trigonal Al21Si2P10As9 (P3) (pair in the far arrangement) was studied in r2SCAN meta-GGA (remark: doubtful), where its pair association energy (negative favors association) equals -0.067 eV.

Within HSE06 hybrid DFT, orthorhombic Ta12Ag2Ir13 (Fmm2) (middle pair) (remark: doubtful: it includes the strain energy of another functional's geometry) is found to have a pair association energy (negative favors association) of -0.075 eV.

Within DFT (PBEsol), trigonal Ga8Al4As2BiSb9 (P3m1) (middle pair) is found to have a pair association energy (negative favors association) of -0.086 eV.

Within SCAN+rVV10, In4Ga2B2As7N (Cm) (far pair) (remark: doubtful: it includes the strain energy of another functional's geometry) is found to have a pair association energy (negative favors association) of -0.175 eV.

Within r2SCAN+D3(BJ), triclinic Bi2CN17 (P1) (middle pair) (remark: doubtful: the reference from which the result counts may be unsound) is found to have a pair association energy (negative favors association) of -0.825 eV.

Cs6Pt3CP5 (P1) (middle pair) was studied in PET-OMat-S (machine-learned potential), where its pair association energy (negative favors association) equals -0.241 eV.

monoclinic Cs6Li9S2Br13 (Cm) (close dopant pair) was studied in HISS (remark: doubtful: it includes the strain energy of another functional's geometry), where its pair association energy (negative favors association) equals -2.165 eV.

Within HSE06 hybrid DFT, triclinic Ir2W2PO9 (P1) (close dopant pair) (remark: doubtful: it includes the strain energy of another functional's geometry) is found to have a pair association energy (negative favors association) of -2.250 eV.

monoclinic Ta9Zn2Pd25 (Cm) (close dopant pair) was studied in r2SCAN+SOC (remark: doubtful: it includes the strain energy of another functional's geometry), where its pair association energy (negative favors association) equals 0.476 eV.

Within PET-OMat-S (machine-learned potential), MgGa5AlN2P5 (P1) (close pair) is found to have a pair association energy (negative favors association) of 0.219 eV.

Within PET-OMat-S+D3(BJ) (machine-learned potential), trigonal In3Ga21Te10Br2S12 (P31m) (middle pair) is found to have a pair association energy (negative favors association) of 0.482 eV.

BaSr5TiO8 (Immm) (far pair) was studied in CAM-B3LYP (remark: doubtful: it includes the strain energy of another functional's geometry), where its pair association energy (negative favors association) equals -0.059 eV.

In7FeP8 (Fmm2) (close pair) was studied in HSE06 hybrid DFT (remark: doubtful: the cells may be in different spin or electronic states, so their differences needn't come from the stated change), where its pair association energy (negative favors association) equals 3.522 eV.

Within SCAN+rVV10, monoclinic Zr9Si15Ge2C22 (Cm) (pair in the far arrangement) (remark: doubtful: it includes the strain energy of another functional's geometry) is found to have a pair association energy (negative favors association) of -1.089 eV.

Within HSE03, Hf2ScNb5C8 (Cmmm) (far pair) (remark: doubtful: it includes the strain energy of another functional's geometry) is found to have a pair association energy (negative favors association) of 0.085 eV.

In5SnSe6 (Cm) (middle pair) was studied in PET-OMAD-S (machine-learned potential), where its pair association energy (negative favors association) equals -0.081 eV.

Within TM, monoclinic La4Pt2Pd6Al7Ni (C2) (close dopant pair) (remark: doubtful: it includes the strain energy of another functional's geometry) is found to have a pair association energy (negative favors association) of -0.041 eV.

triclinic Ag4Cd2Sn2Te7Se (P1) (close dopant pair) was studied in revPBE0 (remark: doubtful: it includes the strain energy of another functional's geometry), where its pair association energy (negative favors association) equals -0.011 eV.

Within DFT (PBEsol), monoclinic Zn2Pt19Ag15 (Cm) (middle pair) (remark: doubtful: the reference from which the result counts may be unsound) is found to have a pair association energy (negative favors association) of -0.100 eV.

monoclinic Sc2PdPt8Bi (Cm) (close dopant pair) was studied in HSE06 hybrid DFT (remark: doubtful: it includes the strain energy of another functional's geometry), where its pair association energy (negative favors association) equals -0.295 eV.

triclinic Ta12MoW5 (P-1) (close dopant pair) was studied in r2SCAN+SOC (remark: doubtful: it includes the strain energy of another functional's geometry), where its pair association energy (negative favors association) equals 0.000 eV.

monoclinic Ta2Mo2SSe6I (Cm) (pair in the far arrangement) was studied in DFT-LDA (remark: doubtful: it includes the strain energy of another functional's geometry), where its pair association energy (negative favors association) equals 0.163 eV.

monoclinic Ag4Cu4PO5 (C2) (pair in the far arrangement) was studied in SevenNet-l3i5 (machine-learned potential), where its pair association energy (negative favors association) equals -0.390 eV.

Within MACE-MPA-0 (machine-learned potential), triclinic Pt3BSi8P6 (P1) (pair in the far arrangement) is found to have a pair association energy (negative favors association) of 0.771 eV.

triclinic In7Al28As12S2Sb21 (P1) (pair in the far arrangement) was studied in BEEF-vdW (remark: doubtful: it includes the strain energy of another functional's geometry), where its pair association energy (negative favors association) equals 0.262 eV.

Within r2SCAN meta-GGA, triclinic Mg4Cd4S2AsTe5 (P1) (close dopant pair) is found to have a pair association energy (negative favors association) of -0.558 eV.

ScTa5Nb10C8 (Pm) (close pair) was studied in r2SCAN meta-GGA (remark: doubtful), where its pair association energy (negative favors association) equals 0.142 eV.

Cd3Zn13Au2Se12Te6 (P1) (close pair) was studied in HSE06 hybrid DFT (remark: doubtful: it includes the strain energy of another functional's geometry), where its pair association energy (negative favors association) equals -1.034 eV.

monoclinic Pb4Cd2Sn2AsTe7 (Cm) (middle pair) was studied in r2SCAN meta-GGA (remark: doubtful: it includes the strain energy of another functional's geometry), where its pair association energy (negative favors association) equals 0.007 eV.

Within r2SCAN meta-GGA, trigonal ScTi7In2C4P2 (P3m1) (middle pair) (remark: doubtful: the cell, or its vacuum, may be too small for this result) is found to have a pair association energy (negative favors association) of 0.301 eV.

Within r2SCAN meta-GGA, triclinic ScAg5O9 (P1) (close dopant pair) is found to have a pair association energy (negative favors association) of -0.211 eV.

triclinic Cu4Zn2Si2TeSe7 (P1) (pair in the far arrangement) was studied in r2SCAN meta-GGA, where its pair association energy (negative favors association) equals -0.037 eV.